When a neutral Al vacancy (next to 6 Al, 2 Cu and 4 Mo) in Mo4NiCuAl10 [Pmmm] (32-atom cell) is calculated with HSE06, the N(E) within ~0.4 eV of E<sub>F</sub> is 0.223 states/eV per atom, the degree of spin polarisation around E<sub>F</sub> is -31.01 %, the total spin moment m<sub>s</sub> of the cell is 3.72 μ_B and the maximum local spin moment is 0.975 μ_B.
When rhombohedral Ca1 Mo6 S8 [R-3] is calculated with HSE06, the N(E) within ~0.4 eV of E<sub>F</sub> is 0.385 states/eV per atom.
We ran r2SCAN+SOC on a neutral Hf vacancy (VHf) (3-fold site) in hexagonal Hf3 N2 Sn1 [P6<sub>3</sub>/mmc] (cell size N<sub>atoms</sub> = 36) and found that its N(E) within ~0.4 eV of E<sub>F</sub> is 0.331 states/eV per atom.
When orthorhombic In1 Mn1 Sc1 Se3 [Cmcm] is calculated with r²SCAN (remark: not the ground state), the N(E) within ~0.4 eV of E<sub>F</sub> is 0.053 states/eV per atom, the degree of spin polarisation around E<sub>F</sub> is -53.73 % and the maximum local spin moment is 4.281 μ_B.
When a S dopant on a Te site (STe) in cubic Pd3 Te4 [Fd-3m] (doped with 12.5% sulfur) is calculated with LDA, the N(E) within ~0.4 eV of E<sub>F</sub> is 0.547 states/eV per atom.
When hexagonal In1 N1 Ti2 [P6<sub>3</sub>/mmc] is calculated with HSE06, the N(E) within ~0.4 eV of E<sub>F</sub> is 0.353 states/eV per atom.
When triclinic Bi1 Hf2 Sb1 Ti4 [P-1] is calculated with rMS-RPBEl, the N(E) within ~0.4 eV of E<sub>F</sub> is 0.783 states/eV per atom.
When W3NbMo2Pt2 [I212121] is calculated with r²SCAN, the N(E) within ~0.4 eV of E<sub>F</sub> is 0.822 states/eV per atom.